First-principles data

HSE06 predicts that the (010) surface of CsCo3O6 (space group C2/m) (8.4 Å film) has an IP of 6.6 eV.